Computed values

| Compound | Symmetry | Method | Bulk modulus [GPa] |
|---|---|---|---|
| rhombohedral Ge2Se3 | R-3m | r2SCAN+rVV10 | 40 |
| loellingite FeAs2 | - | r²SCAN | 150 |